DFT results

Crystal; Symmetry; Functional; Remark; K/μ; vl [km s⁻¹]; vt [km s⁻¹]; vm [km s⁻¹]; Debye temperature (ΘD) [K]; Minimum lattice thermal conductivity κ_min [W m⁻¹ K⁻¹]
tetragonal TaPd6Cu; P4/mmm; DFT-r2SCAN; metallic, and in good metals electrons carry most of the heat; 2.79; 4.79; 2.36; 2.65; 322; 0.88
monoclinic C14H10BrNO2; Cc; r2SCAN+rVV10; -; 2.17; 3.38; 1.81; 2.02; 273; 0.80
orthorhombic Sc2FeNiGa4; Amm2; DFT-r2SCAN; metallic, and in good metals electrons carry most of the heat; 1.93; 5.41; 2.99; 3.34; 397; 1.0
orthorhombic Sr2AlSn2; Ibam; DFT-r2SCAN; metallic, and in good metals electrons carry most of the heat; 2.20; 3.59; 1.91; 2.14; 198; 0.40
cubic VMn2Co; Fm-3m; DFT-r2SCAN; metallic, and in good metals electrons carry most of the heat; 1.91; 5.80; 3.22; 3.58; 460; 1.3
CaMn(PO4)2; C2/m; r2SCAN+U; -; 1.39; 7.11; 4.31; 4.76; 627; 1.7
LaNiPtAl5; Imm2; DFT-r2SCAN; metallic, and in good metals electrons carry most of the heat; 1.67; 5.54; 3.19; 3.55; 404; 0.97
BaCaPd2As2; P-3m1; DFT-r2SCAN; metallic, and in good metals electrons carry most of the heat; 2.40; 4.17; 2.16; 2.42; 250; 0.57
cubic perovskite TlMgF3; -; DFT-r2SCAN; -; 1.90; 4.42; 2.46; 2.74; 342; 0.91
trigonal Ag5HgSbO6; P-31c; DFT-r2SCAN; -; 5.68; 4.11; 1.55; 1.76; 215; 0.67
tetragonal CoNiPt2; P4/mmm; DFT-r2SCAN; metallic, and in good metals electrons carry most of the heat; 2.10; 4.83; 2.61; 2.91; 366; 1.0
triclinic TlZrPS5; P-1; r2SCAN+rVV10; -; 1.93; 2.83; 1.57; 1.75; 177; 0.39